DFT results

Sr3LaCd4 [Im-3m] by DFT (r2SCAN) -> mean atomic volume 32.0 Å³/atom
K2HgO2 [I4/mmm] by r2SCAN+rVV10 -> ρ 5.00 g/cm3, E_compound − E_competing phases -223 meV atom⁻¹, cohesive energy 2.88 eV atom⁻¹
hexagonal Ni3Sn by DFT (r2SCAN) -> modulus of rigidity (G) 74 GPa, Young's modulus (Y) 197 GPa
Pt2HfIn [P63/mmc] by DFT (r2SCAN) -> mean atomic volume 18.8 Å³/atom
CaCuBi [P63mc] by r2SCAN+rVV10 -> K_0 37 GPa
hexagonal Gd2O3 by DFT (r2SCAN) -> ρ 8.48 g/cm3, E_compound − E_competing phases 30 meV atom⁻¹, cohesive energy 7.00 eV atom⁻¹ [expt.: Gd2O3 (Ia-3): density = 7.4 g/cm³ (298 K)]
BeClF [P212121] by DFT (r2SCAN) -> magnetic moment per atom 0.00 Bohr magnetons per atom
K5Nd2Te3 [R-3m] by DFT (r2SCAN) -> E_f -1.00 eV atom⁻¹
NaTaSe2 [P-6m2] by HSE06 with spin-orbit coupling -> computed band gap E_g 0.62 eV
BiPt3Se5 [P31m] by DFT (r2SCAN) -> E_f -0.43 eV atom⁻¹
RbLu2F7 [Pmmn] by r2SCAN+rVV10 -> ρ 7.41 g/cm3, E_compound − E_competing phases 84 meV atom⁻¹, cohesive energy 5.74 eV atom⁻¹
Ti3FeCo2 [P4/mmm] by DFT (r2SCAN) -> computed band gap E_g 0.00 eV